Calculated properties

With r2SCAN+rVV10, we obtain for the reaction Si-C + HBr → Si-Br + H-C of one molecule with one Si-C bond in a-SiCN:H (39 at.% H, Si36N22C28H54) (at one 1.92 Å bond picked for a low transition state, with the attacked Si bonded to 2 N and 2 C, and the leaving C to 1 H and 3 Si at angles of 93°, 102° and 146° to the bond, before the molecule comes) (remark: the glass is a bond-switching model) a Bader charge on Si at the site of attack of 2.87 e and a Bader charge q(C) of the leaving atom of -2.11 e.